Simulation summary

At the PBEsol+DMFT level, lithium niobate-type TiMgO3 shows a largest lasting moment of a d shell in the paramagnet of 0.042 μB and a largest instantaneous moment of a d shell of 1.169 μB.
According to r2SCAN meta-GGA, Zr4C3S in Cmmm has a formation energy of -1.22 eV per atom.